First-principles data

GeSi3C (space group Cm, monoclinic), neutral Ge monovacancy (V(Ge)) (next to 3 C and 1 Si), 40-atom cell, from the pure elements | HSE06 (remark: doubtful: it includes the strain energy of another functional's geometry) | formation energy E_f 3.98 eV
NiZn13 (space group C2/m), (110) surface, 12.0 Å film | r²SCAN | mean nearest-neighbour (NN) spacing 2.534 angstrom | film thickness (nucleus to nucleus) 10.96 angstrom | shortest interatomic distance 2.497 angstrom
BaFe2Se4 (space group I4/m, tetragonal), (101) slab, 4.3 Å film | vdW-DF-cx (remark: not the ground state; doubtful: it includes the strain energy of another functional's geometry) | E_surf 0.66 J/m2
Mg5Pd4Ni (space group P4/mmm) | PBEsol | near-Fermi-level density of states (DOS, window half-width ≈ 0.4 eV) 0.337 states/eV per atom
ordered CaBr1.5Cl0.5 (space group Pm, monoclinic), Bi at the Ca position (Bi(Ca)) (next to 5 Br and 1 Cl), 1 in 8 | AM05 | net spin magnetization integrated over the cell 0.999 Bohr magnetons | maximum atom-resolved spin moment 0.567 Bohr magnetons
NbMo2Al8 (space group C2/m, monoclinic), (100) slab, 13.6 Å film | r2SCAN+D3(BJ)-ATM+SOC | computed VBM–CBM gap 0.00 eV
ScRuIn (space group P-62m, hexagonal) | PBEsol | E_form -0.34 eV per atom
KLiCu2Br4 (space group I222, orthorhombic) | PET-MAD-S 1.6 (machine-learned potential) | E_form -1.19 eV per atom
Ge4Sb2Te5Se (space group Pm) | r2SCAN+rVV10 | near-Fermi-level density of states (DOS, window half-width ≈ 0.4 eV) 0.236 states/eV per atom | mixing energy relative to Ge2SbSe3 and Ge2SbTe3 in the P21/m structure -0.288 meV/atom
Ti5Pt5Ge2Si3 (space group Imm2), neutral Ge-on-Si antisite (site 2 of 2), 30-atom cell | r2SCAN+rVV10+SOC | computed largest spacing between adjacent energy levels near the Fermi level 0.963 eV | computed energy gap between occupied and unoccupied states 0.963 eV
CdAl2SnO6 (space group R3, rhombohedral) | TPSS | computed largest spacing between adjacent energy levels near the Fermi level 2.362 eV | computed energy gap between occupied and unoccupied states 2.362 eV
Fe2Co3Pt5 (space group P4/mmm, tetragonal), (110) slab, 5.7 Å film | r²SCAN | near-Fermi-level density of states (DOS, window half-width ≈ 0.2 eV) 0.744 states/eV per atom | spin polarisation of the electronic states near the Fermi level -65.13 % | maximum atom-resolved spin moment 3.465 Bohr magnetons
hcp ruthenium, substitutional Be (Be(Ru)), 1 in 36 | HSE06 | substitution energy 0.49 eV
Ca3Sn (space group P63/m, hexagonal), (10-10) slab, 12.4 Å film | HSEsol | computed VBM–CBM gap 0.00 eV
KTlS (space group P21/m), (100) surface, 5.6 Å film | r2SCAN+SOC | E_surf 0.20 J/m2
Y3ScIn2N6 (space group Pmmm, orthorhombic) | PBEsol | volume 13.2 Å^3/atom
ordered PbS0.75Se0.25 (space group P21/m, monoclinic) | PET-OMat-S (machine-learned potential) (remark: without LO-TO splitting) | highest phonon wavenumber at q = 0 (without LO–TO splitting) 211 cm⁻¹
C15 YbRh2, Ag at the Rh position (Ag(Rh)), 1 in 16 | PBEsol | spin polarisation of the electronic states near the Fermi level -23.33 % | maximum atom-resolved spin moment 0.237 Bohr magnetons
Ag2CuSnTe4 (space group I-42m), (100) surface, 9.2 Å film | HSE06 | computed VBM–CBM gap 0.00 eV
V7Pd (space group Im-3m, cubic) | PBEsol (remark: doubtful: the average over energy may be far from the value at the Fermi level itself, and can even change the other way) | near-Fermi-level density of states (DOS, window half-width ≈ 0.4 eV) 1.250 states/eV per atom
Ga3AlP2Sb2 (space group Pm, monoclinic), neutral Sb monovacancy (V(Sb)) (next to 1 Al and 3 Ga), 32-atom cell | r²SCAN | mean outward NN displacement Δr around the defect -0.253 angstrom | largest host-atom relaxation distance 0.650 angstrom
RuAl2 (space group I4/mmm), (001) surface, 8.4 Å film | PBEsol+DMFT | maximum PM-phase persistent d-shell moment 0.080 Bohr magnetons | largest equal-time local magnetic moment of any d shell 1.372 Bohr magnetons | quasiparticle mass enhancement 1.089
CoPS (space group Pca21), Fe substituting for Co, 1 in 8 | r²SCAN | net spin magnetization integrated over the cell 1 Bohr magnetons | maximum atom-resolved spin moment 1.191 Bohr magnetons
Hf6VSb2 (space group P31m, trigonal), neutral Sb monovacancy (v(Sb)), 27-atom cell | r²SCAN | mean outward NN displacement Δr around the defect -0.012 angstrom | largest host-atom relaxation distance 0.177 angstrom
Hf2Ni3Cu4 (space group C2/m, monoclinic), (001) slab, 6.0 Å film | r²SCAN | E_surf 1.85 J/m2
In6N2PAs3 (space group P1), neutral P-on-As antisite (site 2 of 3), 24-atom cell, from the pure elements | HSE06 (remark: doubtful: it includes the strain energy of another functional's geometry) | formation energy E_f 0.06 eV
Au3InSb2 (space group I4/mmm, tetragonal), (100) slab, 7.9 Å film | BEEF-vdW (remark: doubtful: it includes the strain energy of another functional's geometry) | E_surf 0.54 J/m2
Hf2SnSe5Te (space group Cm) | rVV10 | near-Fermi-level density of states (DOS, window half-width ≈ 0.4 eV) 0.300 states/eV per atom
CoPd5 (space group Cmmm), (100) surface, 3.8 Å film | HSE03 | work function Φ 4.77 eV
BaNiGe, (001) film, about 8 Å thick (on the ordered crystal's own axes), with Ga for the outermost Ge | PBEsol | mean nearest-neighbour (NN) spacing 2.567 angstrom | geometric thickness (center to center of the outermost atoms) 6.611 angstrom | substituent–host nearest-neighbor distance in the film 2.299 angstrom
weberite-type La3NbO7 (space group Pnma, orthorhombic), Eu at the La position (Eu(La)) (6-fold site), 1 in 12 | HSE06 | computed energy gap between occupied and unoccupied states 3.333 eV | net spin magnetization integrated over the cell 6 Bohr magnetons | maximum atom-resolved spin moment 5.983 Bohr magnetons
CoSn4 (space group I41/acd, tetragonal) | MACE-MPA-0 (machine-learned potential) | volume 22.6 Å^3/atom